Calculated properties

When undoped Sc2O3 (Ia-3) is measured, the band gap is 5.7 eV.
Q: What does DD-RSH-CAM give for a platinum-for-scandium substitution (site 3 of 3) in B-type Sc2O3 [C2/m] (sublattice concentration 1/12)?
A: The calculated largest eigenvalue gap in the neighborhood of the Fermi level is 3.908 eV, the calculated HOMO-LUMO energy gap ΔEHL is 3.908 eV, the net spin magnetic moment per cell is 1 Bohr magnetons and the highest spin moment of any atom is 0.650 Bohr magnetons.

Q: What does r2SCAN meta-GGA give for CaSn3Se4 [Pm-3m]?
A: The bulk modulus B0 is 53 GPa.